{"compound": "Ti2Pd9Pt", "space_group": "P4/mmm", "method": "r2SCAN", "ρλ product along the least favorable axis [×10⁻¹⁶ Ω m²]": 35.3}
{"compound": "Mo4W5", "space_group": "No. 12", "method": "r2SCAN", "W 5d contribution to N(EF) in states per eV per W atom": 0.36, "Mo 4d contribution to N(EF) in states per eV per Mo atom": 0.43}